La2IrSi2 (C2/m); DFT (r2SCAN); 5d-projected local density of states at the Fermi level per eV per lanthanum atom 0.87; 4f-projected local density of states at the Fermi level per eV per lanthanum atom 0.090; 5d-projected local density of states at the Fermi level per eV per iridium atom 0.51; 3p-projected local density of states at the Fermi level per eV per silicon atom 0.47